Simulation summary

With HSE06 on r2SCAN geometries, we obtain for an O atom (neighbours Zn at 1.91 Å (which has 3 O), Zn at 1.93 Å (4 O), Zn at 2.07 Å (4 O), In at 2.24 Å (5 O); 2.67 Å from the defect) at an O vacancy (charge +1; the missing O was bonded to 2 In, 1 Ga and 1 Zn; nearest metals Ga at 1.9 Å, Zn at 2.0 Å, In at 2.2 Å, In at 2.3 Å and In at 3.7 Å) in a-InGaZnO4 (cooling rate 270 K/ps) (remark: a learned potential made the glass; it may ionize in a larger cell; this form is never the stable one in HSE06) a local s spin magnetization inside the PAW sphere of 0.008 electrons and a p-electron spin moment of the atom within its PAW sphere of 0.023 electrons.